Simulation summary

1. In₉Rh₂ [P2₁/c, no. 14], (001) surface plane, slab thickness = 4.8 Å: PBEsol work function 4.12 eV
2. Cu₄HfZn₄ [I4/mmm, no. 139], (100) surface plane, slab thickness = 8.4 Å: N12 work function 4.18 eV
3. Sc₈Y [I4/mmm, no. 139], (110) surface plane, slab thickness = 20.7 Å: HSE06 work function 2.76 eV
4. LaSb₂ [P2₁/c, no. 14], (010) surface plane, slab thickness = 10.9 Å: HSE06 (remark: doubtful) work function 3.73 eV
5. hcp Ba [P6₃/mmc, no. 194], (10-10) surface plane, slab thickness = 3.8 Å: optB88-vdW work function 2.55 eV; vs lab value: Ba (bcc, Im-3m): work function 2.49 eV (polycrystal)
6. AlCa₄Zn [P4/mmm, no. 123], (110) surface plane, slab thickness = 5.2 Å: r2SCAN work function 2.80 eV
7. Cu₄Y₃Zn₂ [C2/m, no. 12], (110) surface plane, slab thickness = 11.6 Å: PBEsol work function 3.60 eV
8. Au₃Mg₈Sn₂ [Cmmm, no. 65], (010) surface plane, slab thickness = 20.5 Å: HSE06 work function 4.47 eV
9. CGe₄Sn₃ [P3m1, no. 156], (11-20) surface plane, slab thickness = 6.1 Å: r2SCAN+rVV10 work function 4.42 eV
10. CoNiCu2 [R-3m], (11-20) surface, 3.7 Å film: r2SCAN work function 4.46 eV
11. Ca₃CuRh [Pmmn, no. 59], (100) surface plane, slab thickness = 12.6 Å: rev-vdW-DF2 work function 3.06 eV
12. Al₃Y₄Zn [P4/mmm, no. 123], (110) surface plane, slab thickness = 5.0 Å: r2SCAN work function 3.07 eV
13. LaPdSb₂ [P4/nmm, no. 129], (100) surface plane, slab thickness = 9.0 Å: r2SCAN work function 3.76 eV
14. MgRh₂Si [Fm-3m, no. 225], (110) surface plane, slab thickness = 6.3 Å: PBEsol work function 4.31 eV
15. Sc2V2O7 [C2/m], (010) surface, 13.3 Å film: LDA work function 3.40 eV
16. Ag₃Pd₅ [Fmmm, no. 69], (110) surface plane, slab thickness = 9.1 Å: PBEsol work function 5.14 eV
17. Pb6S5 [C2/m], (110) surface, 11.8 Å film: HSE06 work function 3.05 eV
18. AlGa₂Mg₃, (010)-oriented film, film thickness ca. 7 Å, Miller indices {001} in the underlying tetragonal lattice, In substitution at the outermost Mg positions: PBEsol+D3(BJ) work function 4.21 eV
19. Bi₂NiPt [P-3m1, no. 164], (11-20) surface plane, slab thickness = 4.3 Å: N12 (remark: doubtful) work function 3.38 eV
20. Ge₂Ni₃Pd₃Si [P-62m, no. 189], (10-10) surface plane, slab thickness = 16.1 Å: HSE06 work function 4.60 eV
21. O₆ScSr₂Zr [P2₁/c, no. 14], (010) surface plane, slab thickness = 8.7 Å: r2SCAN work function 6.46 eV
22. AuBa₈In₂ [C2/m, no. 12], (001) surface plane, slab thickness = 22.7 Å: r2SCAN (remark: doubtful: the cells may differ in a second way, such as a distortion that only some of them made, so their differences needn't come from the stated change) work function 2.13 eV
23. In₅Mg₄Zn [P-1, no. 2], (100) surface plane, slab thickness = 10.1 Å: HSE06 work function 3.75 eV
24. Au₂GaZr [Fm-3m, no. 225], (110) surface plane, slab thickness = 9.3 Å: r2SCAN+SOC work function 4.70 eV
25. Au₄Mg₃Y₂, (10-10)-oriented film, thickness: approx. 8 Å, indexing: ordered cell, substitution: Ag for outermost Au: PBEsol work function 3.44 eV
26. Cu₂LaNi [P-1, no. 2], (001) surface plane, slab thickness = 18.0 Å: PBEsol work function 4.24 eV
27. CrMo₃Nb₄ [P4/mmm, no. 123], (110) surface plane, slab thickness = 9.0 Å: PBEsol work function 4.53 eV
28. Co₂GeSn [P2₁/c, no. 14], (001) surface plane, slab thickness = 10.7 Å: HISS (remark: doubtful) work function 4.50 eV
29. WTiO4 [Pmc21], (110) surface, 7.2 Å film: PBEsol work function 4.35 eV
30. AuPtTi, (001)-oriented film, thickness: approx. 8 Å, indexing: ordered cell, substitution: Cu for outermost Au: r2SCAN work function 4.77 eV
31. Au₅Cu₄Ge [P4/mmm, no. 123], (110) surface plane, slab thickness = 6.6 Å: PBEsol work function 5.05 eV
32. CoRuScZr [F-43m, no. 216], (110) surface plane, slab thickness = 8.9 Å: HSE06 work function 4.10 eV